DFT results

Crystal	Space group	Case	Method	Result	experiment
Si3B4O12	No. 43	-	HSE06	computed smallest valence-to-conduction band separation at the same k-point 7.99 eV	-
Sc4NbOs4Rh	P4/m	-	r2SCAN	cell volume per atom 16.4 Å3/atom	-
Ni2RhIr2	No. 71	-	r2SCAN	ω_p,mid/ω_p,max (principal values) 0.84; integrated solar absorptance A_sol of an optically flat surface 23 %; light transmittance τ_v of a layer of thickness 10 nm under daylight illumination 11 %; Q_LSP (−ε′/ε″) at 633 nm 0.67; reflectance at 633 nm 76 %; variation of reflectance R with polarisation at 633 nm 2 points	-
LuPtSn	No. 216	-	r2SCAN	photon-energy span of the hyperbolic band 0.00 eV; chroma 12; CIELAB L* 65; redness (a*) -10; CIE b* -7; smallest principal value of ħω_p 4.45 eV	-
NiWN2	No. 194	-	r2SCAN	magnetic moment 0.00 μB/atom	-
NbRe5Te8	P1	temperature: 600, bands: hse06, carriers: holes, doping: 19	strained cells' stresses (r2SCAN+rVV10)	longitudinal modulus used as AMSET input 89 GPa	-
Mn2Co4AlSn	No. 166	(10-10) slab	r2SCAN	work function φ 4.31 eV	-
TaBO4	No. 141	temperature: 300, grain: 1000	Boltzmann equation in r2SCAN	lattice thermal conductivity (κ_xx + κ_yy + κ_zz)/3 at 300 K (r2SCAN, BTE) 46.08 W m-1 K-1; 300 K lattice thermal conductivity (LTC) in the lowest-κ direction from r2SCAN Boltzmann transport calculations 43.14 W m-1 K-1; κ_L anisotropy (max/min) at 300 K from the r²SCAN phonon BTE 1.20; mean relative spectral width of the phonon modes at 300 K from Boltzmann transport theory at the r²SCAN level 0.65 %; proportion of κ_L due to wave-like phonon tunnelling at 300 K (Boltzmann equation, r2SCAN) 0.99 %; isotropically averaged lattice contribution to the thermal conductivity at 300 K for a crystallite size of 1000 nm (Boltzmann equation, r2SCAN functional) 35.23 W m-1 K-1	-
WSi2N4	No. 160	carriers: holes, per-atom: 0.1	r2SCAN	superconducting critical temperature T_c at a hole concentration of 0.1 per atom in r2SCAN 30.8 K; superconducting T_c from an anisotropic r2SCAN calculation at a hole concentration of 0.1 per atom 30.0 K; r2SCAN electron-phonon coupling constant λ at a doping of 0.1 holes per atom 1.17; Allen–Dynes log-average phonon frequency (0.1 holes/atom, r2SCAN) 29.9 meV	-
HgAl2SiSb4	I-42m	(100) surface	r2SCAN	surface energy per unit area 0.62 J/m²	-
CsRbHfWB2O9	No. 9	-	r2SCAN	cell volume per atom 18.6 Å3/atom	-
KSn2Br5	No. 140	-	r2SCAN+rVV10	bulk modulus B_0 17 GPa	-
ordered Sn0.5Ge0.5O2	No. 65	temperature: 300	Boltzmann equation in the hybrid HSE06	average lattice thermal conductivity at 300 K from the Boltzmann transport equation (HSE06) 33.90 W m-1 K-1; phonon thermal conductivity κ_ph at 300 K in the direction of poorest heat conduction, calculated with HSE06 26.1 W m-1 K-1; anisotropy factor κ_lat(max)/κ_lat(min) at T = 300 K from the BTE with the HSE06 hybrid functional 1.55; average phonon broadening relative to mode frequency at 300 K from the BTE with the HSE06 hybrid functional 1.04 %; relative coherence contribution to the lattice thermal conductivity at 300 K (BTE, HSE06) 0.78 %	-
MgSc2S4	Fd-3m	-	G0W0@r2SCAN	G0W0 Fermi surface complexity factor for electrons 0.9; electron effective mass m* from single-shot GW along the axis of smallest mass 0.57 m0; G0W0 electron effective mass along the heaviest direction 0.57 m0; assured G₀W₀ conduction-band complexity factor 0.9; assured conduction-band density of states effective mass in the G0W0 approximation 0.54 m0	-
Ca4MnGe	No. 129	-	r2SCAN	computed bandgap 0.00 eV	-
MgAl4Ti5N10	No. 156	-	r2SCAN	formation energy from the elements -1.71 eV atom⁻¹	-
ReSeS	No. 2	(01-1) slab	r2SCAN+rVV10	surface energy per unit area 0.65 J/m²	-
Cu2HgO2	P41212	temperature: 600, bands: hse06, carriers: holes, doping: 19	AMSET without the carriers' screening of phonons (r2SCAN's bands fitted to HSE06's, with spin-orbit coupling)	μ_p at 600 K from AMSET 2 cm2/V·s; μ_h (AMSET, 600 K, second-best axis) 1 cm2/V·s; POP share of the total hole scattering rate at 600 K (pure crystal) 90 %; intrinsic hole–polar-phonon scattering rate at 600 K 232.8 per ps; μ_h (p = 10¹⁹ cm⁻³, 600 K, AMSET) 2 cm2/V·s; AMSET-predicted p-type electrical conductivity at a carrier density of 10¹⁹ cm⁻³ and T = 600 K 3 S/cm	-
In7As5S3	R3m	temperature: 300, grain: 50	Boltzmann equation in r2SCAN+rVV10	lattice thermal conductivity (κ_xx + κ_yy + κ_zz)/3 at 300 K (r2SCAN, BTE) 7.95 W m-1 K-1; 300 K lattice thermal conductivity (LTC) in the lowest-κ direction from r2SCAN Boltzmann transport calculations 7.71 W m-1 K-1; κ_L anisotropy (max/min) at 300 K from the r²SCAN phonon BTE 1.09; mean relative spectral width of the phonon modes at 300 K from Boltzmann transport theory at the r²SCAN level 1.28 %; proportion of κ_L due to wave-like phonon tunnelling at 300 K (Boltzmann equation, r2SCAN) 1.68 %; average κ_lat (r2SCAN+vdW, 300 K, grain size 50 nm) 2.5 W m-1 K-1	-
PdPt4S5	No. 131	(105) slab	r2SCAN	IP 5.60 eV	-
Ba2Zn5Ga3	No. 38	spin-orbit: if heavy	anisotropic Eliashberg theory in r2SCAN	T_c (anisotropic Eliashberg, r2SCAN, any SOC correction included) 1.5 K	-
K3Li2Cu3Ti4O12	No. 12	-	r2SCAN+U	density 4.13 g/cm3; E_compound − E_competing phases 68 meV atom⁻¹	-
Hf2TaAl	No. 63	(221) slab	r2SCAN	surface energy per unit area 2.04 J/m²	-
NaW2SbO8	P1	-	r2SCAN+rVV10	modulus of elasticity in shear 21 GPa; modulus of elasticity 56 GPa	-
BaCr2VO6	C2/m	-	r2SCAN+U	density 5.21 g/cm3; E_compound − E_competing phases 67 meV atom⁻¹	-
Rb2CdZn2GeTe6	No. 19	-	r2SCAN	r2SCAN phonon thermal conductivity in the a direction at 300 K from Boltzmann transport theory 0.42 W m-1 K-1; κ_lat,b (300 K, BTE, r2SCAN) 0.45 W m-1 K-1; phonon thermal conductivity along the c axis at 300 K from r2SCAN Boltzmann transport calculations 0.68 W m-1 K-1; phonon mean free path at 50% cumulative lattice thermal conductivity at 300 K (BTE, r2SCAN) 18.3 nm; isotope-pure κ_ph at T = 300 K, averaged over directions (BTE, r2SCAN) 0.52 W m-1 K-1; r2SCAN BTE 4ph share of heat-carrying phonon scattering at T = 300 K 9.4 %	-
CdSb2	No. 14	-	r2SCAN+rVV10	magnetic moment 0.00 μB/atom	-
La3Mg2P2S2	No. 166	-	r2SCAN+rVV10, from the optical spectrum	free-carrier plasma energy 3.52 eV	-
TaMo2S6	No. 193	-	linear response in r2SCAN	λ_ep 0.45	-
coesite (SiO2)	-	-	r2SCAN, of the electrons alone, at long wavelengths	optical anisotropy Δn 0.004; real part of the refractive index 1.593	size of the birefringence 0.01 (coesite, single crystal, at 589 nm), refractive index 1.6 (coesite, at 589 nm)
TiTa3N4	No. 221	-	r2SCAN	density 12.95 g/cm3; E_compound − E_competing phases 265 meV atom⁻¹; cohesive energy (E_coh) 7.20 eV atom⁻¹; density of states at the Fermi level 0.42 per eV per atom	-
Ba2SiO4	No. 220	-	r2SCAN0	magnetic moment 0.00 μB/atom	-